Computed values

MnFeB$_2$ (Amm2, no. 38) / SevenNet-l3i5 (machine-learned potential) / cell volume per atom: 7.9 Å^3/atom
MgCuInTe$_2$S (Cm, no. 8) / optPBE-vdW (remark: doubtful: it includes the strain energy of another functional's geometry) / formation energy: -0.57 eV atom⁻¹
Ca$_2$ZnNi$_2$ (Immm, no. 71), (100)-plane biaxial strain: +1.6% / SevenNet-l3i5 (machine-learned potential) / cell volume per atom: 19.6 Å^3/atom
AgTaWMo (Pmmm, no. 47) / PET-MAD-S 1.6 (machine-learned potential) / Voigt–Reuss–Hill shear modulus: 84.80 GPa / polycrystalline Young's modulus (Hill): 225.1 GPa / Poisson's ratio (Hill): 0.327 / polycrystalline longitudinal sound velocity: 4.791 km s⁻¹ / S-wave velocity of the polycrystalline material: 2.429 km s⁻¹ / Debye characteristic temperature from elastic data: 318.9 K
ScIn$_2$GaN$_4$ (C2/m, no. 12) / PBEsol / cell volume per atom: 11.4 Å^3/atom
Pb$_4$SnS$_4$Se (R$\bar{3}$m, no. 166) / PBEsol (remark: without LO-TO splitting) / highest optical phonon frequency at Γ: 228 cm^-1
Pt$_4$Sb (I4/m, no. 87) / TM / density of states N(E) averaged over approximately E$_F$ ± 0.2 eV: 0.825 states/eV per atom
Ta4Nb2C3 (P3m1) / r²SCAN+SOC / cell volume per atom: 13.9 Å^3/atom
Na2ZrBr6 (Fm-3m) / rev-vdW-DF2 / formation energy: -1.70 eV atom⁻¹
BaZnGa (P$\bar{6}$m2, no. 187) / SevenNet-l3i5 (machine-learned potential) (remark: without LO-TO splitting) / highest optical phonon frequency at Γ: 108 cm^-1
MnGe2I6 (C2/m) / r²SCAN+rVV10 / ⟨d$_{NN}$⟩ (Mn site, 6-fold coordination): 2.912 Å
Ba$_2$ScO$_3$ (Immm, no. 71), +1.5% axial strain in the [001] direction / HISS (remark: without LO-TO splitting) / highest optical phonon frequency at Γ: 482 cm^-1
Y$_5$Si (C2/m, no. 12) / PET-OMat-S (machine-learned potential) / formation energy: -0.12 eV atom⁻¹
Li$_4$Ba$_2$Ca$_2$SbAs$_3$ (Cm, no. 8) / HSE06 / max. Γ phonon freq. (computed cell): 413.4 cm^-1 / ΔE$_{mix}$ vs. P$\bar{3}$m1 Li$_2$BaCaAs$_2$ and P$\bar{3}$m1 Li$_2$BaCaSb$_2$: 11.06 meV per atom
Li2NbAsO6 (R-3) / PBEsol / formation energy: -2.09 eV atom⁻¹
AuF$_2$ (Cmce, no. 64) / optB88-vdW / density of states N(E) averaged over approximately E$_F$ ± 0.2 eV: 0.516 states/eV per atom